First-principles data

When LuVO3 (lutetium vanadium oxide) in Pnma, orthorhombic is calculated with r²SCAN+U, the calculated smallest direct band-gap energy E_g,dir is 1.05 eV.
When HfW2O8 (hafnium tungsten oxide) in C2/c, monoclinic is calculated with r²SCAN+rVV10, the mass per unit volume is 8.10 g/cm^3, the energy relative to competing phases is 32 meV/atom and the E_coh per atom is 6.92 eV atom⁻¹.
When LiAl3B8 in P6/mmm is calculated with r2SCAN, the modulus of rigidity is 132 GPa and the Young's modulus is 321 GPa.
When Ba4SrFeRu2O12 in P4, tetragonal is calculated with r²SCAN+U, the volume is 14.3 Å³ per atom.
In experiments on GaTe (C2/m), the band gap is 1.69 eV (298 K). When monoclinic GaTe is calculated with HSE06, the calculated energy band gap is 1.68 eV.
We ran r2SCAN on Sc2TiS5 (scandium titanium sulfide) in C2, monoclinic and found that its volume is 21.6 Å³ per atom.
When the Sr-Cu-Bi compound Sr2CuBi in Fm-3m, cubic is calculated with r²SCAN+rVV10, the compression modulus is 36 GPa.
When Ba6CoSc2Ta3O18 in R-3m, rhombohedral is calculated with r²SCAN with spin-orbit coupling, the spin splitting at the top of the valence band with the r2SCAN meta-GGA is 0.000 meV, the coefficient of the k-linear term in the valence-band-edge spin splitting calculated with r2SCAN is 0.00 eV Å, the Rashba character of the spin texture around the valence band maximum in r²SCAN is 0.00 %, the r2SCAN spin splitting at the conduction band minimum is 0.000 meV and the linear spin-splitting coefficient at the conduction band minimum (r2SCAN) is 0.00 eV Å.
When Li3Ag4Fe2Cr3O16 in Cm, monoclinic is calculated with r²SCAN+U, the compression modulus is 82 GPa.
When InAs (indium arsenide) in R3m, rhombohedral is calculated with G0W0 from r²SCAN (with r²SCAN's spin-orbit coupling added), the calculated E_g^dir (G0W0+SOC) is 0.26 eV and the smallest vertical gap minus band gap by single-shot GW including spin-orbit effects is 0.00 eV.
We ran Boltzmann transport at a constant relaxation time (r²SCAN's bands fitted to HSE06's, with spin-orbit coupling) on 2H-CuAlO2 in P63/mmc (temperature: 600, bands: hse06, doping: 21) and found that its S (p-type, 10²¹ cm⁻³, 600 K, constant τ) is 288 uV/K, its conductivity effective mass m*_c at 600 K for a hole concentration of 10²¹ cm⁻³ is 2.59 m₀, its hole complexity factor at 600 K and p = 10²¹ cm⁻³ is 7.5, its maximum p-type power factor at 600 K (τ = 10 fs) is 89.9 μW/(cm K²), its peak thermoelectric power factor (PF) for holes along the most favourable axis at 600 K with a constant relaxation time of 10 fs is 121.2 μW/(cm K²) and its best-to-worst-axis S²σ ratio at 600 K, at the hole concentration that maximizes the best-axis S²σ is 4.4.
We ran DD-r²SCANH with spin-orbit coupling on β-SrCN2 and found that its calculated energy band gap is 5.80 eV.
When CdAs2 (tetragonal, I4122) is measured, the density is 5.88 g/cm³. When CdAs2 (cadmium arsenide) in C2221, orthorhombic is calculated with r2SCAN, the mass per unit volume is 5.16 g/cm^3, the energy relative to competing phases is 39 meV/atom and the E_coh per atom is 2.38 eV atom⁻¹.
We ran r²SCAN+D4 on CdSb2Se2S2 in R-3m, rhombohedral and found that its mass per unit volume is 5.57 g/cm^3 and its energy relative to competing phases is 34 meV/atom.
We ran r2SCAN on the (10-1) facet of SrIr2O4 (strontium iridium oxide) in P21/m, monoclinic and found that its E_surf is 1.16 J m-2.
We ran HSE06 on rhombohedral Lu6MoO12 in R-3, rhombohedral and found that its calculated energy band gap is 3.41 eV.
When Ba16GeO17 in P21/m is calculated with an independent-particle absorption spectrum (r²SCAN+rVV10, shifted to HSE06's gap), the calculated offset of the absorption edge above E_g is 0.43 eV, the birefringence (λ = 589 nm) is 0.459 and the refractive index n (λ = 589 nm) is 2.17.
When Dy6CdTiO12 in Cm is calculated with HSE06 (remark: 4f levels left out), the calculated smallest direct band-gap energy E_g,dir is 4.95 eV and the calculated band gap in the presence of spin-orbit coupling is 4.81 eV.
We ran r2SCAN on RbLuF4 (rubidium lutetium fluoride) in Pnma, orthorhombic and found that its mass per unit volume is 5.66 g/cm^3, its energy relative to competing phases is 26 meV/atom and its E_coh per atom is 5.36 eV atom⁻¹.
We ran Boltzmann equation in r²SCAN+rVV10 on Sr2GeI2 in P21/m, monoclinic (temperature: 300) and found that its directionally averaged lattice thermal conductivity κ_L at room temperature from the r2SCAN phonon BTE is 0.99 W m-1 K-1, its worst-direction phonon thermal conductivity k_ph at room temperature (Boltzmann transport, r2SCAN) is 0.61 W m-1 K-1, its κ_ph anisotropy ratio (max/min, 300 K, r2SCAN-BTE) is 2.51, its mean relative phonon linewidth at room temperature (BTE, r2SCAN) is 2.60 % and its wave-like tunneling fraction of the lattice thermal conductivity at room temperature from the Boltzmann transport equation with r2SCAN is 9.97 %.
When Ca3Be3Te2O12 in Ia-3d, cubic is calculated with r2SCAN, the total magnetic moment per atom is 0.00 μB/atom.
We ran r²SCAN+rVV10 on La4O4Se3 in Amm2, orthorhombic and found that its modulus of rigidity is 30 GPa and its Young's modulus is 81 GPa.
We ran r2SCAN on the Ir-Zn compound IrZn2 in I4/mmm, tetragonal and found that its compression modulus is 174 GPa.
We ran r²SCAN+rVV10 on Mg2HgZnTe4 in I-4 and found that its mass per unit volume is 5.30 g/cm^3, its energy relative to competing phases is 16 meV/atom and its E_coh per atom is 2.68 eV atom⁻¹.
We ran r²SCAN+rVV10 on ZnGaAsS in R3m, rhombohedral and found that its mass per unit volume is 4.78 g/cm^3, its energy relative to competing phases is 41 meV/atom and its E_coh per atom is 3.38 eV atom⁻¹.
We ran r²SCAN+rVV10 on the body-centered cubic SF6 (100) surface and found that its E_surf is 0.08 J m-2.
When Lu2SbTe in R-3m, rhombohedral (spin-orbit: if heavy) is calculated with Ziman's formula (on r²SCAN's electron-phonon coupling, with PBEsol's spin-orbit correction), the (1/ρ)(dρ/dT) of the phonon-limited resistivity at room temperature in r2SCAN with any SOC correction is 0.344 % per K.
When Nb3S2 (niobium sulfide) in I4/mmm, tetragonal is calculated with rev-vdW-DF2, the volume is 17.1 Å³ per atom.
When RbGa5SnP6 in P3m1 is calculated with HSE06, the volume is 22.7 Å³ per atom.
When Mg3(SeO4)2F2 in P21/c, monoclinic is calculated with a calculation of effective masses (r²SCAN on HSE06's structure, without spin-orbit coupling), the energy separation between the CBM and the opposite-spin conduction band edge is 0.00 eV, the interband spacing to the next-higher band at the electron band edge is 1.19 eV, the minimum splitting between the top two valence bands near the VBM is 0.00 eV, the minimum eigenvalue of the hole effective-mass tensor is 7.25 m₀, the maximum eigenvalue of the hole effective-mass tensor is 16.81 m₀ and the depth of the highest opposite-spin valence state below the valence band maximum is 0.00 eV.
We ran r2SCAN on the (110) surface of LiBaAgSiTe4 in I-4 and found that its E_surf is 0.36 J m-2.
Measurements on WB2 (phase not stated) find a density of 13 g/cm³. We ran r2SCAN on WB2 in Pmmn and found that its mass per unit volume is 11.95 g/cm^3, its energy relative to competing phases is 13 meV/atom, its E_coh per atom is 7.13 eV atom⁻¹ and its N(E_F) is 0.14 per eV per atom.